Computed values

monoclinic ZrO2 [P21/c], complex of a substitutional Ga impurity at the Zr site and a substitutional N impurity at the O site (GaZr–NO), charge -1, spin 1/2, on the O site with 3 Zr at a mean 2.09 Å, about C1 symmetry, nucleus: Zr with 6 O at 2.04 to 2.27 Å and 1 N at 2.20 Å, 2.2 Å from the atom with the most spin | r²SCAN on HSE06 geometries (remark: this charge is never the stable one; the isotropic part is numerically unsure by about 3 MHz; the isotropic part lacks core polarization; in a test radical the isotropic part was over 25% off the all-electron value) | a_iso(⁹¹Zr): 16.5 MHz